DFT results

crystal & space group & system & functional & result \\
\hline
(100)-oriented beta-Mn-type Mo3Al2C surface & - & top layer Mo, then Al & r2SCAN & displacement of surface molybdenum atoms away from the middle of the slab -0.18 Å \\
K2NiZr2F12·6H2O & P21/c & (100) surface, ending in F over H & r2SCAN+U & displacement of surface fluorine atoms away from the middle of the slab 0.00 Å \\
(01-12)-oriented SrNi2(AsO4)2 surface & R-3, no. 148 & top layer O, then Ni & r2SCAN+U & displacement of surface oxygen atoms away from the middle of the slab 0.00 Å \\
(112)-oriented BaPdF4 surface & I4/mcm, no. 140 & top layer F, then 2 F & r2SCAN & displacement of surface fluorine atoms away from the middle of the slab -0.13 Å \\
(101)-oriented ZrIn2 surface & I41/amd, no. 141 & top layer In, then In, In and Zr & r2SCAN & displacement of surface indium atoms away from the middle of the slab -0.20 Å \\
(110)-oriented tetragonal CsSnI3 surface & - & top layer half a layer of Sn2I2, then I & r2SCAN+rVV10 & displacement of surface tin atoms away from the middle of the slab -0.21 Å; displacement of surface iodine atoms away from the middle of the slab -0.52 Å \\
(100)-oriented Na2Mg2FeH8 surface & Pbam, no. 55 & top layer 2 H, then H & r2SCAN & displacement of surface hydrogen atoms away from the middle of the slab -0.13 Å \\
(101)-oriented NdMn2Si2 surface & I4/mmm, no. 139 & top layer half a layer of Nd, then Mn & r2SCAN & displacement of surface neodymium atoms away from the middle of the slab -0.24 Å \\
(001)-oriented orthorhombic YFeO3 surface & Pnma, no. 62 & top layer 2 O, then O & r2SCAN+U & displacement of surface oxygen atoms away from the middle of the slab -0.20 Å \\
(111)-oriented cubic perovskite BaMoO3 surface & Pm-3m, no. 221 & top layer half a layer of Mo, then BaO3 & r2SCAN & displacement of surface molybdenum atoms away from the middle of the slab -0.17 Å \\
Mg2PdF8 & C2/m & (11-1) surface, ending in F over F & r2SCAN & displacement of surface fluorine atoms away from the middle of the slab 0.19 Å \\
(131)-oriented TiNb2C3 surface & C2/m, no. 12 & top layer TiNb2C3, then TiNb2C3 & r2SCAN & displacement of surface carbon atoms away from the middle of the slab 0.02 Å; displacement of surface niobium atoms away from the middle of the slab -0.13 Å; displacement of surface titanium atoms away from the middle of the slab -0.13 Å \\
α-Sr2CrO4 & I4/mmm & (001) surface, ending in O over Sr & r2SCAN+U & displacement of surface oxygen atoms away from the middle of the slab -0.02 Å \\
(001)-oriented Ga2SiSe surface & I-42d, no. 122 & top layer half a layer of Ga, then SiSe & r2SCAN & displacement of surface gallium atoms away from the middle of the slab -1.19 Å \\
PaP2 & P4/nmm & (100) surface, ending in PaP2 over PaP2 & r2SCAN & displacement of surface protactinium atoms away from the middle of the slab -0.25 Å; displacement of surface phosphorus atoms away from the middle of the slab 0.05 Å \\
(100)-oriented CaSnF6 surface & Fm-3m, no. 225 & top layer F, then CaSnF4 & r2SCAN & displacement of surface fluorine atoms away from the middle of the slab 0.01 Å \\
(10-12)-oriented GdZnIn surface & P63/mmc, no. 194 & top layer ZnIn, then 2 Gd & r2SCAN & displacement of surface zinc atoms away from the middle of the slab -0.41 Å; displacement of surface indium atoms away from the middle of the slab -0.12 Å \\
(010)-oriented Ca2ZrSi4O12 surface & P21/m, no. 11 & top layer half a layer of CaO2, then Si2O & r2SCAN & displacement of surface calcium atoms away from the middle of the slab -0.09 Å; displacement of surface oxygen atoms away from the middle of the slab 0.02 Å \\
(10-1)-oriented InPSe2S2 surface & C2, no. 5 & top layer half a layer of Se, then S & r2SCAN+rVV10 & displacement of surface selenium atoms away from the middle of the slab 0.03 Å \\
(112)-oriented Pt5SnSi surface & P4/mmm, no. 123 & top layer 2 Pt, then PtSnSi & r2SCAN & displacement of surface platinum atoms away from the middle of the slab -0.13 Å \\
Sr2As & I4/mmm & (110) surface, ending in half a plane of Sr over SrAs & r2SCAN+rVV10 & displacement of surface strontium atoms away from the middle of the slab 0.04 Å \\
Sc6O & P-31m & (10-10) surface, ending in 2 Sc over Sc2O & r2SCAN & displacement of surface scandium atoms away from the middle of the slab -0.04 Å \\
(110)-oriented CaNiPt surface & Imma, no. 74 & top layer half a layer of NiPt, then Ca & r2SCAN & displacement of surface nickel atoms away from the middle of the slab -0.27 Å; displacement of surface platinum atoms away from the middle of the slab -0.20 Å \\
YScN2 & R-3m & (10-17) surface, ending in half a plane of Sc over N & r2SCAN & displacement of surface scandium atoms away from the middle of the slab -0.09 Å \\